Relaxed structures from a DFT study of Ti on Hf's site next to interstitial Li in HfO2 (P21/c)

They can include metastable forms and reference structures, such as a clean host or a free molecule. Learned potentials proposed many of the starting structures, and made any amorphous part.

A periodic cell (Hf47LiO96Ti, charge +1), relaxed in r2SCAN:
145
Lattice="-4.2421 10.3633 -5.2226 4.2421 10.3633 5.2226 11.0983 -5.1817 -5.2226" pbc="T T T"
Hf 7.742 7.555 -8.918
O 6.173 6.433 -7.949
O 6.673 3.923 -7.725
O 6.667 9.102 -7.723
O 8.493 1.721 -7.022
O 3.365 6.909 -7.023
O 8.488 6.906 -7.02
Hf 5.093 2.809 -6.745
Hf -0.023 7.989 -6.746
Hf 5.089 7.986 -6.749
Hf 7.308 0.214 -6.314
Hf 2.194 5.399 -6.311
Hf 7.307 5.395 -6.318
Hf 2.192 10.577 -6.311
Hf 7.31 10.569 -6.298
O 9.035 -0.869 -6.036
O 3.921 4.326 -6.031
O 9.039 4.319 -6.035
O -1.184 9.508 -6.033
O 3.922 9.503 -6.034
O 9.038 9.498 -6.037
O 10.856 -3.84 -5.333
O 5.743 1.34 -5.338
O 10.847 1.332 -5.313
O 0.619 6.517 -5.325
O 5.742 6.52 -5.337
O 10.883 6.493 -5.343
O 0.632 11.708 -5.329
O 5.73 11.705 -5.323
O 10.854 11.697 -5.344
O 6.232 3.851 -5.11
O 1.126 9.023 -5.099
O 6.233 9.034 -5.109
O 8.043 0.863 -4.405
O 8.053 6.047 -4.415
O 2.932 6.056 -4.404
O -2.175 11.226 -4.403
O 2.936 11.212 -4.403
O 8.047 11.225 -4.407
Hf 4.682 10.185 -4.155
Hf 9.757 -0.229 -4.135
Hf 4.658 4.976 -4.137
Hf 9.767 4.971 -4.138
Hf -0.453 10.146 -4.13
Hf 9.779 10.144 -4.135
Hf 9.775 15.328 -4.141
Hf 6.873 2.38 -3.702
Hf 1.748 7.547 -3.695
Hf 12.005 7.537 -3.709
Hf 6.884 7.555 -3.709
Hf 1.766 12.729 -3.696
Hf 6.881 12.747 -3.692
Hf 11.992 12.737 -3.7
Hf 11.878 2.374 -3.639
O 8.595 -1.738 -3.426
O 3.485 3.47 -3.417
O 8.605 3.451 -3.421
O -1.613 8.627 -3.421
O 3.506 8.627 -3.42
O 8.595 8.642 -3.426
O -1.629 13.82 -3.415
O 3.48 13.816 -3.424
O 8.602 13.823 -3.429
O 10.376 1.239 -2.696
O 5.3 1.268 -2.725
O 0.227 6.434 -2.702
O 10.422 6.433 -2.73
O 5.273 6.488 -2.73
O 0.203 11.605 -2.713
O 5.312 11.617 -2.718
O 10.422 11.618 -2.727
O 5.289 16.803 -2.724
O 5.797 -1.251 -2.497
O 0.684 3.929 -2.496
O 10.899 3.92 -2.487
O 5.789 3.963 -2.5
O 0.701 9.092 -2.488
O 5.757 9.098 -2.502
O 10.917 9.099 -2.506
O 0.69 14.273 -2.494
O 5.79 14.295 -2.5
O 2.506 1.736 -1.793
O 7.592 1.743 -1.784
O 12.708 1.729 -1.796
O 2.586 6.946 -1.771
O 7.607 6.918 -1.81
O 12.736 6.898 -1.812
Ti 4.238 8.055 -1.757
O 2.53 12.044 -1.807
O 7.612 12.103 -1.795
O 2.491 17.284 -1.798
Hf -0.887 2.807 -1.525
Hf 4.229 2.815 -1.526
Hf 9.294 2.83 -1.498
Hf -0.895 7.988 -1.514
Hf 9.339 7.994 -1.528
Hf -0.884 13.159 -1.512
Hf 4.233 13.173 -1.524
Hf 1.333 0.222 -1.08
Hf 1.331 5.392 -1.088
Hf 11.551 5.404 -1.082
Hf 6.389 5.457 -1.089
Hf 1.355 10.552 -1.091
Hf 6.439 10.574 -1.074
Hf 1.333 15.764 -1.093
O 3.045 4.322 -0.801
O 8.126 4.347 -0.816
O 13.276 4.314 -0.834
O 3.123 9.349 -0.832
O 8.17 9.508 -0.82
O 3.05 14.675 -0.814
O 9.971 6.522 -0.113
O 4.782 6.635 -0.145
O 4.861 11.703 -0.107
O 0.262 3.86 0.109
O 5.353 3.869 0.119
O 10.448 3.856 0.116
O 0.253 9.015 0.122
O 10.476 9.03 0.11
O 5.421 9.088 0.138
O 0.248 14.196 0.112
O 5.363 14.212 0.113
O 0.246 19.39 0.11
Li 3.047 7.512 0.215
O 12.29 6.046 0.804
O 2.07 6.086 0.807
O 7.132 6.056 0.805
O 2.097 11.188 0.788
O 7.191 11.247 0.808
O 2.066 16.401 0.814
Hf 3.799 4.927 1.105
Hf 8.876 4.976 1.082
Hf 3.845 10.159 1.091
Hf 8.907 10.154 1.086
Hf 3.788 15.322 1.085
Hf 6.003 7.589 1.509
Hf 11.108 7.554 1.522
Hf 6.016 12.746 1.527
O 2.631 8.573 1.729
O 7.735 8.643 1.8
O 2.626 13.8 1.788
O 4.428 6.429 2.482
O 4.447 11.618 2.503
O 4.904 9.11 2.73
Hf 3.347 7.977 3.697

A periodic cell (Hf47LiO96Ti, net moment 1 μB), relaxed in r2SCAN:
145
Lattice="-4.2421 10.3633 -5.2226 4.2421 10.3633 5.2226 11.0983 -5.1817 -5.2226" pbc="T T T"
Hf 7.746 7.555 -8.923
O 6.174 6.433 -7.952
O 6.668 3.924 -7.726
O 6.669 9.103 -7.729
O 8.486 1.727 -7.017
O 3.364 6.915 -7.016
O 8.485 6.907 -7.02
Hf 5.088 2.806 -6.748
Hf -0.021 7.988 -6.741
Hf 5.091 7.989 -6.75
Hf 7.308 0.216 -6.311
Hf 2.195 5.402 -6.304
Hf 7.307 5.397 -6.316
Hf 2.194 10.577 -6.31
Hf 7.305 10.567 -6.297
O 3.934 9.52 -6.057
O 9.038 -0.862 -6.041
O 3.924 4.326 -6.038
O 9.037 4.32 -6.038
O -1.192 9.503 -6.035
O 9.04 9.5 -6.04
O 10.852 -3.846 -5.338
O 5.741 1.34 -5.337
O 10.845 1.33 -5.311
O 0.626 6.521 -5.323
O 5.741 6.519 -5.343
O 10.868 6.504 -5.333
O 0.624 11.701 -5.333
O 5.739 11.71 -5.326
O 10.85 11.699 -5.338
O 6.234 3.849 -5.11
O 1.121 9.03 -5.102
O 6.236 9.028 -5.126
O 8.042 0.857 -4.402
O 2.933 6.039 -4.395
O 8.05 6.043 -4.415
O -2.18 11.223 -4.408
O 2.938 11.23 -4.413
O 8.044 11.216 -4.401
Hf 9.761 -0.232 -4.138
Hf 4.663 4.968 -4.134
Hf 9.768 4.975 -4.141
Hf -0.452 10.146 -4.13
Hf 9.776 10.143 -4.136
Hf 4.669 10.158 -4.141
Hf 9.774 15.326 -4.142
Hf 6.873 2.378 -3.699
Hf 11.998 7.548 -3.703
Hf 1.788 7.568 -3.672
Hf 6.878 7.561 -3.706
Hf 1.765 12.728 -3.696
Hf 6.873 12.74 -3.694
Hf 11.989 12.738 -3.698
Hf 11.882 2.37 -3.641
O 3.496 8.651 -3.464
O 8.6 -1.746 -3.435
O 8.607 3.448 -3.424
O 3.488 3.458 -3.42
O -1.624 8.632 -3.42
O 8.613 8.625 -3.435
O -1.63 13.816 -3.418
O 3.481 13.824 -3.421
O 8.603 13.813 -3.436
O 10.377 1.236 -2.698
O 5.302 1.257 -2.724
O 0.21 6.438 -2.703
O 5.313 6.441 -2.74
O 10.422 6.431 -2.722
O 0.197 11.614 -2.723
O 5.296 11.628 -2.719
O 10.418 11.617 -2.725
O 5.294 16.802 -2.72
O 5.798 -1.257 -2.496
O 0.689 3.932 -2.501
O 5.793 3.937 -2.494
O 10.901 3.919 -2.486
O 0.685 9.101 -2.489
O 5.829 9.13 -2.534
O 10.917 9.105 -2.502
O 0.687 14.283 -2.494
O 5.796 14.296 -2.498
O 2.503 1.728 -1.796
O 7.594 1.744 -1.787
O 12.704 1.732 -1.788
O 2.552 6.94 -1.753
O 7.614 6.917 -1.802
O 12.728 6.914 -1.797
O 2.509 12.085 -1.796
O 7.608 12.1 -1.797
O 2.492 17.283 -1.797
Ti 4.314 8.005 -1.722
Hf -0.884 2.808 -1.53
Hf 4.226 2.809 -1.523
Hf 9.3 2.825 -1.498
Hf -0.891 7.989 -1.518
Hf 9.337 7.993 -1.526
Hf -0.881 13.156 -1.516
Hf 4.23 13.176 -1.523
Hf 1.326 0.218 -1.089
Hf 1.334 5.402 -1.095
Hf 6.396 5.444 -1.084
Hf 11.552 5.405 -1.082
Hf 1.377 10.548 -1.082
Hf 6.43 10.564 -1.088
Hf 1.332 15.766 -1.088
O 3.044 4.313 -0.8
O 8.136 4.339 -0.812
O 13.279 4.321 -0.84
O 3.077 9.442 -0.809
O 8.179 9.514 -0.824
O 3.056 14.69 -0.813
O 9.976 6.523 -0.11
O 4.806 6.551 -0.098
O 4.864 11.703 -0.109
O 0.255 3.85 0.107
O 5.358 3.851 0.119
O 10.457 3.857 0.117
Li 3.023 7.536 0.14
O 0.245 9.012 0.126
O 10.479 9.029 0.113
O 5.412 9.059 0.115
O 0.251 14.204 0.112
O 5.363 14.211 0.113
O 0.244 19.388 0.107
O 12.287 6.038 0.812
O 2.07 6.084 0.811
O 7.16 6.061 0.807
O 2.077 11.204 0.82
O 7.187 11.237 0.812
O 2.064 16.406 0.818
Hf 3.807 4.935 1.102
Hf 8.885 4.974 1.086
Hf 3.821 10.148 1.061
Hf 8.901 10.15 1.086
Hf 3.796 15.334 1.089
Hf 5.998 7.577 1.506
Hf 11.108 7.554 1.524
Hf 6.012 12.738 1.523
O 2.629 8.56 1.728
O 7.734 8.638 1.798
O 2.624 13.81 1.789
O 4.426 6.43 2.502
O 4.441 11.622 2.498
O 4.903 9.108 2.719
Hf 3.348 7.976 3.693

A periodic cell (Hf47LiO96Ti, charge -1, net moment 2 μB), relaxed in r2SCAN:
145
Lattice="-4.2421 10.3633 -5.2226 4.2421 10.3633 5.2226 11.0983 -5.1817 -5.2226" pbc="T T T"
Hf 7.751 7.545 -8.934
O 6.162 6.442 -7.92
O 6.655 3.944 -7.702
O 6.668 9.115 -7.723
O 8.484 1.745 -6.993
O 3.361 6.926 -7.017
O 8.485 6.876 -7.017
Hf 0.012 7.987 -6.758
Hf 5.084 8.011 -6.753
Hf 5.088 2.801 -6.75
Hf 7.316 0.219 -6.317
Hf 2.192 5.401 -6.307
Hf 7.206 5.409 -6.252
Hf 2.188 10.576 -6.318
Hf 7.312 10.582 -6.31
O 9.046 4.407 -6.101
O -1.153 9.486 -6.106
O 3.97 9.55 -6.073
O 9.046 -0.856 -6.049
O 3.928 4.333 -6.039
O 9.031 9.505 -6.028
O 0.669 11.738 -5.369
O 10.843 -3.847 -5.32
O 5.743 1.341 -5.338
O 10.859 1.332 -5.335
O 0.601 6.491 -5.337
O 5.698 6.543 -5.308
O 10.844 6.525 -5.317
O 5.751 11.712 -5.339
O 10.856 11.697 -5.338
O 1.295 8.961 -5.235
O 6.219 3.857 -5.098
O 6.247 9.033 -5.106
O 8.044 0.847 -4.406
O 2.912 6.036 -4.403
O 8.018 6.043 -4.391
O -2.182 11.199 -4.354
O 2.958 11.229 -4.425
O 8.051 11.228 -4.4
Ti -0.286 10.098 -4.32
Hf 9.78 -0.217 -4.143
Hf 4.623 4.97 -4.113
Hf 9.767 4.984 -4.139
Hf 4.655 10.15 -4.145
Hf 9.784 10.161 -4.133
Hf 9.776 15.33 -4.132
Hf 6.877 2.367 -3.697
Hf 11.986 2.376 -3.701
Hf 1.731 7.594 -3.714
Hf 6.866 7.575 -3.677
Hf 11.995 7.552 -3.698
Hf 1.714 12.681 -3.699
Hf 6.871 12.739 -3.7
Hf 12.041 12.769 -3.681
O 8.607 3.452 -3.46
O 8.61 -1.742 -3.447
O 3.479 3.446 -3.426
O 3.505 8.626 -3.436
O 8.605 8.635 -3.427
O -1.637 8.674 -3.384
O -1.637 13.831 -3.409
O 3.467 13.8 -3.43
O 8.598 13.814 -3.425
O 5.301 1.256 -2.74
O 10.417 1.261 -2.73
O 0.177 6.433 -2.721
O 5.301 6.432 -2.71
O 10.41 6.439 -2.72
O 0.128 11.618 -2.675
O 5.306 11.613 -2.725
O 10.422 11.627 -2.718
O 5.311 16.786 -2.731
O 5.81 -1.248 -2.559
O 0.687 3.926 -2.5
O 5.795 3.925 -2.494
O 10.907 3.933 -2.501
O 0.749 9.061 -2.473
O 5.8 9.107 -2.49
O 10.916 9.112 -2.508
Li -1.693 10.587 -2.541
O 0.683 14.295 -2.493
O 5.786 14.282 -2.497
O 2.5 1.738 -1.781
O 7.624 1.742 -1.818
O 12.726 1.732 -1.798
O 2.513 6.895 -1.803
O 7.606 6.924 -1.78
O 12.722 6.911 -1.791
O 2.501 12.06 -1.813
O 7.604 12.101 -1.789
O 2.509 17.266 -1.803
Hf -0.87 7.995 -1.551
Hf -0.88 2.798 -1.522
Hf 4.233 2.808 -1.513
Hf 9.336 2.808 -1.534
Hf 4.211 7.989 -1.523
Hf 9.339 7.994 -1.526
Hf -0.865 13.193 -1.514
Hf 4.208 13.164 -1.534
Hf 1.333 5.405 -1.093
Hf 6.432 5.398 -1.08
Hf 11.55 5.396 -1.082
Hf 1.314 10.564 -1.107
Hf 6.432 10.58 -1.083
Hf 1.333 15.774 -1.087
Hf 1.384 0.201 -1.033
O 3.052 4.32 -0.807
O 8.168 4.327 -0.827
O 13.274 4.317 -0.807
O 3.053 9.498 -0.806
O 8.171 9.519 -0.831
O 3.041 14.667 -0.809
O 4.866 6.525 -0.105
O 9.979 6.518 -0.113
O 4.859 11.696 -0.11
O 0.252 3.841 0.107
O 10.471 3.85 0.115
O 5.357 3.859 0.126
O 0.219 9.032 0.114
O 5.363 9.034 0.119
O 10.48 9.026 0.086
O 0.252 14.212 0.113
O 5.361 14.198 0.11
O 0.245 19.39 0.122
O 7.17 6.032 0.818
O 12.289 6.035 0.819
O 2.066 6.053 0.812
O 2.059 11.219 0.813
O 7.171 11.217 0.822
O 2.066 16.403 0.822
Hf 8.884 4.947 1.091
Hf 3.788 4.966 1.093
Hf 3.789 10.148 1.098
Hf 8.905 10.143 1.078
Hf 3.795 15.324 1.087
Hf 6.007 7.56 1.528
Hf 11.114 7.556 1.513
Hf 5.997 12.728 1.532
O 2.612 8.639 1.803
O 7.748 8.607 1.76
O 2.622 13.803 1.796
O 4.429 6.44 2.502
O 4.435 11.616 2.511
O 4.93 9.105 2.736
Hf 3.36 7.992 3.705
